{"formula": "zincblende boron nitride", "case": "P_N", "xc": "r2SCAN with HSE06 band edges", "remark": "such peaks were too low in GaN", "luminescence band maximum for radiative capture of an electron by the defect with charge +1 [eV]": 4.64}